Simulation summary

Within DFT-PBE, SrPd2Ge2 [I4/mmm] is found to have a mean atomic volume of 20.5 Å3/atom.

nickel disilicide (NiSi₂) [Fm3̄m] (ε_[001] = +3.6%, uniaxial) was studied in GFN1-xTB (tight binding), where its lowest ω_opt(Γ) (< 0 if imaginary) equals 145.0 cm⁻¹.

CaCdZnTe₃ [P3m1] was studied in GLLB-SC, where its electron effective mass m* equals 0.13 m₀.

Within DFT-PBE, Lu2Co12As7 [P-6] is found to have a mean atomic volume of 13.3 Å3/atom.